the elementary step CHNH* + * → HCN* + H* on Ru(10-11) was studied in RPBE//rev-vdW-DF2 (remark: not checked against measurements), where its reaction energy (each species adsorbed separately) equals 0.04 eV. An O atom (bonded to 1 In and 2 Zn; 3.07 Å from the defect) at interstitial H (charge -1; as H on metal; nearest metals Zn at 1.6 Å, Zn at 2.0 Å, Zn at 2.6 Å, Ga at 3.1 Å and Ga at 3.2 Å) in underdense amorphous InGaZnO₄ of density 5.53 g/cm³ was studied in DFT-r2SCAN (remark: such values missed their lab check; a learned potential made the glass; usually not the lowest form at this charge), where its quadrupole coupling C_Q of ¹⁷O equals 4.89 MHz and its field-gradient asymmetry η equals 0.36. Ta on the Hf site (Ta_Hf) in baddeleyite-type hafnium oxide (charge -1, spin 1, about C1 symmetry, nucleus: O with 2 Hf at 2.00 to 2.07 Å and 1 Ta at 2.11 Å, 2.11 Å from the atom with the most spin) was studied in DFT-HSE06, where its isotropic ¹⁷O hyperfine coupling a equals 3.57 MHz, its axial ¹⁷O hyperfine coupling b (A∥ = a + 2b) equals -1.74 MHz, its quadrupole coupling eQVzz/h of ¹⁷O equals -1.60 MHz, its field-gradient asymmetry η equals 0.59, its net spin on the atom (in its Voronoi cell) equals 0.085 electrons and its net s spin on the atom (in its PAW sphere) equals -0.001 electrons. Within r2SCAN+rVV10, Hf (single atom) / free-standing 1L h-BN with tetravacancy (1 N + 3 adjacent atoms missing) (remark: this method missed its lab check) is found to have a binding energy (at its deepest site, against the free atom, positive if bound) of 14.56 eV, an energy relative to bulk Hf (at its deepest site) of -7.87 eV and an energy relative to an adatom on the pristine sheet (at its deepest site) of -13.69 eV. the reaction HN(CH3)2* → N(CH3)2* + H* on W(110) was studied in rev-vdW-DF2 (remark: this method missed its lab check), where its activation barrier from the adsorbed reactant equals 0.81 eV and its energy of the transition state relative to the gas-phase reactant equals -0.60 eV. Within LC-ωPBE-D3(BJ)/SMD//B3LYP-D4, Si-N bond breaking by F⁻ (aqueous, SiO_xN_y cluster model Si(OSiH₃)₂(NH₂)-NHSiH₃) (microsolvated by 3 extra waters, 1 mol/L etchant, associative route) (remark: this method missed its lab check; ωB97M-V's Si-N barriers are far below those from measured etch rates) is found to have a Gibbs energy barrier at 25 °C (largest rise from the reactants or any minimum reached first) of 89.3 kJ/mol and a log10 of the Eyring rate per bond in s⁻¹ (25 °C, 1 mol/L of etchant) of -2.9. Within optB88-vdW//r2SCAN+rVV10, the reaction C5H9O2* + H2 → tBuCOOH + H* at a full inhibitor layer of pivalic acid (bound by tBuCOOH + OH* → C5H9O2* + H2O; 3.6 per nm²) on non-crystalline Al₂O₃ with 7.2 surface OH groups per square nanometer (simulation cell cross-section 1.11 nm²) (remark: r2SCAN+rVV10 missed its lab check on layers' densities and losses; a higher saddle may lie on the way; one patch of a glass that a learned potential made; the slab has a lower form) is found to have an activation barrier (from the adsorbed state) of 1.38 eV and a transition-state energy (relative to the separated reactants) of 1.31 eV. Within DD-PBE0 on HSE06 geometries, a pair made of interstitial O and As on the Si site (Oᵢ–As_Si) in α-quartz silica (charge 0, spin 1/2, about C1 symmetry, nucleus: Si with 4 O at 1.61 to 1.62 Å, 2.98 Å from the atom with the most spin) is found to have a net spin on the atom (in its Voronoi cell) of -0.003 electrons. Within r2SCAN+rVV10, pseudomorphic Ag on Nb(100) (2 monolayers) is found to have a work function of 3.82 eV, a shortest distance from the first layer to substrate Nb of 2.89 Å, a Bader charge per atom of the first layer of -0.44 e, a magnitude of the top layer's Hirshfeld spin moment per atom of 0.00 μB and a top layer's d-band centre relative to the Fermi level of -4.36 eV. A Si interstitial defect (Siᵢ) in ferroelectric lithium tantalate [R3c, No. 161] was studied in DD-RSH-CAM (remark: the guest may have taken a host atom's site; this charge state isn't settled), where its distance from the Si atom to its nearest neighbour, O (charge +4) equals 1.78 Å. Within rev-vdW-DF2, the elementary step CHNH* + * → CNH* + H* on Mo(321) is found to have a C-H distance in the transition state (breaking bond) of 1.49 Å, a magnitude of the transition state's imaginary frequency (rigid slab) of 866 cm-1, a net Bader charge on the adsorbate in the transition state of -1.31 e and a zero-point correction to the forward barrier of -0.17 eV. An O atom (bonded to 2 Ga and 1 Zn at 1.82 to 1.96 Å) in amorphous gallium zinc oxide with an atomic Ga:Zn ratio of 2:1 (defect-free quenched configuration #2) was studied in HSE06 on r2SCAN geometries (remark: such values missed their lab check; a learned potential made the glass), where its quadrupole coupling C_Q of ¹⁷O equals 5.30 MHz. a free-standing (101) slab of polar orthorhombic (Pca21) ZrO₂ with 8 cation layers (polarization axis c, +1.5% applied biaxial strain, adsorbate-free) was studied in r2SCAN+rVV10 (remark: not checked against measurements; it may have no barrier to the lower form; only metastable), where its mean bond length in cation layer 7 (counted from the polarization's positive face) equals 2.113 Å and its mean bond length in cation layer 8 (counted from the polarization's positive face) equals 2.075 Å. Within r2SCAN+rVV10, bare Cu(110) following chlorine adsorption, 16.7 × 10¹⁴ cm⁻² Cl added (0.72 nm^2 surface supercell) (remark: a rebuilt layer, which a real surface needn't reach) is found to have a mean Bader charge before the modification (surface Cu bonded to 1 Cl of the added atoms) of 0.00 e, a mean Bader charge after the modification (surface Cu bonded to 1 Cl of the added atoms) of 0.19 e, a mean length of the intact back bonds to Cu before the modification (surface Cu bonded to 1 Cl of the added atoms) of 2.519 Å and a mean length of the intact back bonds to Cu after the modification (surface Cu bonded to 1 Cl of the added atoms) of 2.514 Å. Cl on O's site in amorphous In-Ga-Zn oxide (In:Ga:Zn = 1:3:2) was studied in DFT-HSE06 (remark: a learned potential made the glass; not checked against measurements), where its standard deviation over sites of the reaction energy of filling the O vacancy (from ½Cl2, charge 0 when empty and +1 when filled, Fermi level at the conduction band minimum) equals 0.49 eV and its standard deviation over sites of the reaction energy of filling the O vacancy (from ½Cl2, charge +2 when empty and +1 when filled, Fermi level at the conduction band minimum) equals 0.61 eV. the gas-phase dissociative ionization e⁻ + AlMe(Me-amd) → Al(Me-amd)⁺ + CH3 + 2 e⁻ (Me-amd: N,N'-dimethylacetamidinato) was studied in r2SCAN-D4//ωB97X-D3(BJ) (remark: not checked against measurements), where its thermochemical threshold energy at 0 K equals 8.49 eV.